DFT results

Formula	Symmetry	Case	Method	Compression modulus [GPa]	experiment
yttrium iron antimonide Y$_{6}$FeSb$_{2}$	No. 189	-	r2SCAN	61	-
Cu$_{3}$Ge$_{2}$Si$_{3}$P$_{6}$	No. 217	-	r2SCAN	86	-
NaAl$_{4}$W$_{3}$Re$_{4}$O$_{27}$	No. 4	-	r2SCAN	141	-
zinc-blende CdS	F-43m	-	r2SCAN+rVV10	63	CdS (greenockite, P63mc): bulk modulus 60.7 GPa (single crystal, 298 K, adiabatic, constant electric field)
Hg2GaTe3I	Pmn21	-	r2SCAN+rVV10	23	-
Ga2TlNaTe4	P4/mcc	-	r2SCAN	25	-
half-Heusler LiMgP	-	-	r2SCAN	57	-
barium holmium nickel oxide BaHo$_{2}$NiO$_{5}$	No. 71	-	r2SCAN	152	-
Zn$_{3}$TeS$_{2}$	No. 9	-	r2SCAN	66	-
cubic Laves phase YCo$_{2}$	No. 227	spin polarisation off	r2SCAN	145	-
AgScSe2	P-3m1	-	r2SCAN	69	-
niobium molybdenum nitride NbMo$_{3}$N$_{2}$	No. 99	-	PBEsol	319	-
Bi(IO3)(SO4)	P21/c	-	r2SCAN+rVV10	42	-
HfSn2O6	P42/mnm	-	r2SCAN	214	-
antiperovskite Li$_{3}$HTe	-	-	r2SCAN	35	-
LaS	P63/mmc	-	r2SCAN	77	LaS (fcc, Fm-3m): bulk modulus 83 GPa